We ran r2SCAN on interstitial Na at the perfect screw dislocation in ZnTe in No. 216 (b = 1/2⟨110⟩, ξ ∥ ⟨110⟩, lowest-energy core among those found, 17.3 Å of line per defect) (remark: this method missed its lab check in Si; the core shifts or is rebuilt, so it depends on the defects' spacing) and found that its segregation energy to the dislocation with E_F at VBM + 0.12 eV, sign chosen so that positive means attraction is 0.76 eV and its segregation energy to the dislocation with E_F at VBM + 1.45 eV, sign chosen so that positive means attraction is 1.36 eV.
We ran rev-vdW-DF2 on the dissociation of Ta(CH3O)(NH2)* into Ta(CH3O)(NH)* and H* on N-terminated ε-TaN(10-11) (remark: this method puts whole depositions too far uphill) and found that its Δ_rE for separately adsorbed species is -0.97 eV.
When Si on B's site next to a vacancy of N in BN in F-43m (charge +1, spin 1/2, about Cs symmetry, nucleus: B with 4 N at 1.55 to 1.56 Å, 2.47 Å from the atom with the most spin, mean of 2 alike) is calculated with PBEsol on HSE06 geometries, the isotropic hyperfine parameter a for ¹¹B is 10.8 MHz, the dipolar hyperfine coupling T of ¹¹B (A∥ = a_iso + 2T) is 1.76 MHz, the ¹¹B quadrupolar coupling constant C_Q is -0.15 MHz and the site spin magnetisation (Voronoi-cell integration) is 0.014 electrons.
When CH3CHC_ads → CH2CHC_ads + H_ads on aluminum-terminated Ni2Al3(10-11) is calculated with rev-vdW-DF2 (remark: this method missed its lab check), the activation energy from the adsorbed reactant is 1.08 eV.
We ran r2SCAN+rVV10 on the band of the torsion of OH bonded to Si (one mode per cell) at the reacting site before the step Hf-O-H* + SiMe3(NMe2) → Hf-O-SiMe3* + HNMe2 (earlier: HfCl4 binds at O-H and loses Cl as HCl, then H2O replaces the grafted group's Cl with OH, releasing HCl (three times)) on α-cristobalite SiO2(101) with 4.9 single silanols per nm² (1.6 nm² cell) (remark: such values missed their lab check in r2SCAN+rVV10) and found that its harmonic wavenumber is 814 cm⁻¹.
We ran ωB97M-V//ωB97X-D3(BJ) on La(NCO)2⁻ formation through loss of neutral NCO in DEA to gaseous La(NCO)3 (remark: not checked against measurements) and found that its reaction threshold energy from thermochemistry at 0 K is 3.90 eV.
When the reaction SiH2Cl2* → SiHCl2* + H* on Ru/Si-terminated CsCl-type RuSi(110) precovered with 14.4 Si per nm² (0.97 nm² cell) is calculated with RPBE//rev-vdW-DF2 (remark: not checked against measurements; the surface itself rearranges), the Δ_rE for separately adsorbed species is -0.39 eV.
When the first transition state in water of acid Ge-O bond hydrolysis in Ge(SiH3)3-OH, cluster model of SiGe, with H3O⁺ (3 further explicit waters, etchant at 1 mol/L, associative path; at this point: Ge-O forms and H transfer) is calculated with ωB97M-V/SMD//B3LYP-D4, the Ge-O WBO (bond to leaving group) is 0.61, the IAO-derived charge of the germanium center is 0.28 e and the IAO charge on the leaving O is -0.75 e.